Crystal & Space group & System & Theory & Electronic density of states at the Fermi energy, N(E$_{F}$) [states/(eV atom)] \\
\hline
cubic Al$_{3}$Sc & Pm$\bar{3}$m, #221 & freestanding [100]-oriented nanowire, 2.16 nm in diameter,, 88-atom Al$_{66}$Sc$_{22}$ repeat unit & PBEsol on rescaled r²SCAN geometries & 0.384 \\